When monoclinic Co8Pd3 (C2/m) is calculated with PBEsol, the Pd-site bond length averaged over the 12 nearest neighbours is 2.552 Å.
We ran r2SCAN on monoclinic Pd8AgAu (P2/m) and found that its Pd-site bond length averaged over the 12 nearest neighbours is 2.786 Å.
We ran PBEsol on monoclinic Fe4Pt3Pd (C2/m) and found that its Pd-site bond length averaged over the 12 nearest neighbours is 2.663 Å.
When monoclinic MgRh6Pd (C2/m) is calculated with PBEsol, the Pd-site bond length averaged over the 12 nearest neighbours is 2.701 Å.